DFT results

Compound & Space group & Case & Method & Remark & Result \\
\hline
wurtzite GaN & P6_3mc, hexagonal & substitutional silicon on the gallium site complexed with substitutional aluminum on the gallium site, charge +1, Cs symmetry, local vibrational mode: the 3rd highest of 9 found about its light atoms, mainly a stretch of N-Si & r2SCAN & further local modes may be missing; may lie within the host's longitudinal optical band & modal KE fraction (N neighbour, 1.78 Å from defect Si) 0.55; proportion of the vibrational mode's kinetic energy localised on the silicon of the defect 0.19; modal KE fraction (N neighbour, 1.88 Å from defect Al) 0.02 \\
ferroelectric orthorhombic HfO2 & - & hydrogen interstitial complexed with a missing oxygen atom, charge -1, at a 4-fold site of O, C1 symmetry, local vibrational mode: the 2nd highest of 3 & r2SCAN & - & proportion of the vibrational mode's kinetic energy localised on the hydrogen of the defect 0.98 \\